Computed values

DFT (r2SCAN) predicts that HfAu4Ga (space group Cmmm) has a quadrupole coupling size (Ga) of 5.11 MHz and a highest NQR line (Ga) of 2.70 MHz.

r2SCAN+rVV10 gives Cs8Au4Br3Cl (space group R-3m) a quadrupole coupling size (Cl) of 0.106 MHz and a highest NQR line (Cl) of 0.053 MHz.